DFT results

C in Fd-3m, Cr on C's site, charge -1, 1 unpaired electron by r²SCAN (remark: rough, as its electronic state depends on the k-points) → Cr–C distance to the 4 nearest C neighbors 1.77 Å, Cr–C bond-stretching stiffness for each of the 4 C atoms closest to Cr 28.1 eV/Å²